DFT results

| crystal | system | theory | remark | overall reaction energy, normalised to the number of atoms removed [eV] |
|---|---|---|---|---|
| (10-14) surface of MnCl₂ | reaction Mn* + 2 Cl* + CH3CN(g) → Mn vacancy + MnCl2(CH3CN)(g) at a top Mn atom (originally bonded to 5 Cl), surface area of 1.58 nm² per cell | RPBE//r²SCAN+rVV10 | not checked against measurements | 0.46 |